Simulation summary

V_O carrying 2 extra F atoms near the amorphous Al₂O₃/orthorhombic Hf₀.₅Zr₀.₅O₂(100) interface, 0.7 Å from interface 1 on the amorphous Al₂O₃ side; HISS (remark: one site in one model; a metastable level in HSE06; involves a charge at which the stack's own anions bond to each other; the same calculation in HSE06 missed its lab check); ε(+2/+1) − E_VBM (orthorhombic Hf₀.₅Zr₀.₅O₂) 2.32 eV
Hf_Si near the o-Hf₀.₅Zr₀.₅O₂(100)/a-SiO₂ interface, z = 1.2 Å into a-SiO₂ (z = 0 at interface 2), bonding neighbors: 4 O; HISS (remark: one site in one model; a metastable level in HSE06; its rebonding leaves an atom further out short of a bond; the same calculation in HSE06 missed its lab check); ε(+1/0) − E_VBM (orthorhombic Hf₀.₅Zr₀.₅O₂) 1.32 eV